Simulation summary

product complex of the gas-phase silylation Ru(acac)2(CO)2 + SiH2Cl2 → Ru(SiHCl2)(acac)(CO)2 + Hacac, singlet; Hacac: acetylacetone (enol), acac: acetylacetonate; ωB97X-D3(BJ); H-O internuclear distance for the bond formed in going from reactants to products 1.00 Å; Mayer bond index of the H-O bond that the reaction creates 0.87
gas-phase protolysis MnCp2 + CH3C(O)OH → Mn(CH3C(O)O)Cp + CpH; ωB97X-D3(BJ); length of the hydrogen–oxygen bond that reacts in the second reactant 0.97 Å; MBO(H–O) for the reacting bond in the second reactant 0.95
the reactant complex of the gas-phase protolysis Rh(C2H4)2(acac) + PH3 → Rh(C2H4)2(PH2) + Hacac, singlet; Hacac: acetylacetone (enol), acac: acetylacetonate; ωB97X-D3(BJ); H-O internuclear distance for the bond formed in going from reactants to products 2.93 Å; Mayer bond index of the H-O bond that the reaction creates 0.00
gas-phase silylation Ir(acac)(cod) + SiHCl3 → Ir(SiCl3)(cod) + Hacac, Hacac: acetylacetone (enol), acac: acetylacetonate, cod: 1,5-cyclooctadiene; ωB97X-D3(BJ); d(H–O) of the new bond in the second product 1.01 Å; Mayer's bond order for the new hydrogen-oxygen bond in the second-listed product 0.86
an intermediate of the gas-phase silylation Ir(acac)(cod) + SiHCl3 → Ir(SiCl3)(cod) + Hacac, singlet, whose only reacting bonds are the old Ir-O and the new Ir-Si; Hacac: acetylacetone (enol), acac: acetylacetonate, cod: 1,5-cyclooctadiene; ωB97X-D3(BJ); H-O internuclear distance for the bond formed in going from reactants to products 2.46 Å; Mayer bond index of the H-O bond that the reaction creates 0.00
activated complex in the gas-phase protolytic reaction between Hf(CH3O)4 and CH3CH2OH that yields Hf(CH3CH2O)(CH3O)3 and CH3OH, singlet PES; ωB97X-D3(BJ); distance between the H and O atoms of the bond being made 1.23 Å; BO_Mayer(H–O) of the forming bond 0.44
the product complex of the gas-phase protolysis Cu(hfac)(vtms) + HI → Cu(vtms)I + Hhfac, singlet; Hhfac: hexafluoroacetylacetone (enol), hfac: hexafluoroacetylacetonate, vtms: vinyltrimethylsilane, SiC5H12; ωB97X-D3(BJ); H-O internuclear distance for the bond formed in going from reactants to products 0.99 Å; Mayer bond index of the H-O bond that the reaction creates 0.88